DFT results

Crystal & Space group & System & Method & Remark & Substitution energy [eV] \\
\hline
Ti$_3$TaSi$_2$Ge$_2$ & Pmm2 & point defect $\mathrm{Mo_{Ta}}$, sublattice concentration 1/4 & r2SCAN+SOC & doubtful: it includes the strain energy of another functional's geometry & 0.33 \\
In$_4$P$_2$AsSb & Cm & point defect $\mathrm{Ge_{P}}$ (site 3 of 4), sublattice concentration 1/8 & vdW-DF2 & doubtful: it includes the strain energy of another functional's geometry & 0.93 \\